Computed values

## Yb-doped polar orthorhombic HfO₂ (Pca2₁) with Yb on 12.5% of cation sites and charge-compensating vacancies on 3.12% of O sites, σ = 0, Hf₂₈Yb₄O₆₂ SQS (one configuration), monodomain, direction 1 = longest axis, direction 3 = +P defined from the fluorite structure
r2SCAN results
remark: not checked against measurements
elastic stiffness constant C44: 79 GPa
elastic stiffness constant C55: 63 GPa
elastic stiffness constant C66: 105 GPa

## isolated system of one neutral beryllium atom and one neutral oxygen atom, most stable electronic state found within the spin-unrestricted approach
scalar-relativistic r2SCAN results
remark: spin-contaminated, so the true ground state's may differ
difference between the numbers of majority- and minority-spin electrons at 0.07 Å: 0.00
difference between the numbers of majority- and minority-spin electrons at 0.1 Å: 0.00
difference between the numbers of majority- and minority-spin electrons at 0.125 Å: 0.00
difference between the numbers of majority- and minority-spin electrons at 0.15 Å: 0.00
difference between the numbers of majority- and minority-spin electrons at 0.6 Å: 0.00
difference between the numbers of majority- and minority-spin electrons at 0.7 Å: 0.00

## 4H-CSi, substitutional Mo on the C site (Mo_C), substitutional site 2b, coordination number 4 with Si ligands, mean bond length at the site 1.88 Å
G₀W₀@r2SCAN + r2SCAN relaxation energies results
remark: less sure for a partly filled d or f shell; an unsure finite-size correction; the host's gap may be too narrow; not converged with the cell's size; not checked against measurements
(3+/2+) defect level above the top of the valence band: 0.54 eV

## Al₇BN₈ (space group Cm, No. 8), substitutional Ge on the Al site (Ge_Al), ordered alloy, 4b site with 4 N nearest neighbors at an average distance of 1.88 Å, chemical potentials set to those of the pure elements
HSE06 results
remark: not checked against measurements
defect formation energy at the valence band maximum (q = -2): 13.22 eV

## gas-phase reaction InMe2Cl → InMeCl + Me
CCSD(T)//PBE0-D3(BJ) results
remark: not checked against measurements
bond dissociation enthalpy (BDE) at 298 K: 260.7 kJ mol⁻¹

## the reaction Mo(PhEt)2* + O* → Mo(cyclo[C(CHCH3)CHCHCHCHCH])(PhEt)* + OH* on Mo(321), PhEt: ethylbenzene
harmonic transition-state theory on optB88-vdW//rev-vdW-DF2 results
remark: the same calculation in rev-vdW-DF2 missed its lab check on barriers; close to its periodic image, so may depend on the cell's size; the barrier may be too low, as DFT didn't follow the whole path
300 °C reverse rate constant per site at unit coverages, log10(k/s⁻¹): 2.7

## C (space group Fd-3m), Ni on C's site, charge +1, 1 unpaired electron, no free-carrier scattering, 1e20 defects/cm³
r2SCAN + T-matrix and Boltzmann transport results
remark: this method missed its lab check on dopants that give free carriers; leaves out scattering by the defect's spin or reorientation; rough, as its spin state depends on the k-points; rough, as a distortion around the defect is nearly unstable
lattice thermal conductivity at 300 K with a boundary scattering length of 20 nm: 59.8 W/(m K)
lattice thermal conductivity at 300 K with a boundary scattering length of 100 nm: 149 W/(m K)
lattice thermal conductivity at 300 K with a boundary scattering length of 1000 nm: 245 W/(m K)

## Al interstitial in a-SiBCN with 8% H, defect charge +3, E_F at mid-gap, mean over cells (lowest-energy site in each)
DD-PBE0 on r2SCAN geometries results
remark: not checked against measurements; the glass is a bond-switching model; the guest binds to a flaw of the glass in some cells; the glass settled further in some cells
E_sol (ref. free Al atom): -3.43 eV